| crystal | symmetry | method | remark | result |
|---|---|---|---|---|
| monoclinic SSbScTe2 | Pm, no. 6 | PBEsol | - | density 5.359 g/cm³; mean distance to the nearest neighbour 2.708 Å; lattice constant a 6.992 Å; lattice constant b 4.040 Å; lattice constant c 10.30 Å; β of the conventional cell 104.6 ° |
| hexagonal ordered W0.5Mo0.5Te2 | P-6m2, no. 187 | rev-vdW-DF2 | doubtful | hole mass (harmonic mean over directions) 1.283 m_e |